First-principles data

When OH⁻-induced Si–Si cleavage of Si(SiH3)(OH)2-SiH3 in water (cluster model for Si) (4 further explicit waters, etchant at 1 mol/L, associative path) is calculated with ωB97M-V/C-PCM//B3LYP-D4 (remark: this method missed its lab check), the ΔG of the reactant complex vs. separated reactants (25 °C) is -22.0 kJ mol⁻¹, the Gibbs free energy change at 25 °C from the separated reactants to transition state 1 (Si-O bond-forming step) is 28.1 kJ mol⁻¹, the ΔG of the first intermediate (adduct) vs. separated reactants at 25 °C is 6.0 kJ mol⁻¹, the G_rel of intermediate 2 after bond scission and attachment of a new group to the center (25 °C, reference: separated reactants) is -26.4 kJ mol⁻¹, the Gibbs free energy of TS3 (H transfer) relative to the separated reactants at 25 °C is -14.4 kJ mol⁻¹ and the ΔG(separated reactants → product complex) at 25 °C is -128.9 kJ mol⁻¹.